Computed values

When TaFeGa5 [P4/mmm] (-0.75% (001) biaxial strain) is calculated with optPBE-vdW, the theoretical band gap is 0.00 eV.
When TiGeO4 [I-4] is calculated with DFT (r2SCAN), the theoretical band gap is 4.58 eV.
When Cs2LiYI6 [Fm-3m] ([110] axis strained by +2%, remaining dimensions unchanged) is calculated with B1WC, the theoretical band gap is 4.00 eV.
When Pb3MoO6 [C2/m] ((001)-plane biaxial strain: -3%, cell clamped out of plane) is calculated with hybrid DFT (HSE06), the theoretical band gap is 1.87 eV.
We ran hybrid DFT (HSE06) on HfNiSi2 [Pmn21] (lattice parameters set to NiPtSi2 values) and found that its theoretical band gap is 0.00 eV.
When GaAl2Sb3 [P3m1] (P3m1 order with 33% unlike pairs) is calculated with DFT (PBEsol), the theoretical band gap is 0.36 eV.
We ran r2SCAN0 on BaFeS2O8 [P-3m1] (+0.75% uniaxial deformation along [0001]) and found that its theoretical band gap is 5.19 eV.
We ran hybrid DFT (HSE06) on double perovskite NaLa2TaO6 ((100)-plane biaxial strain: +2.4%, cell clamped out of plane) and found that its theoretical band gap is 5.57 eV.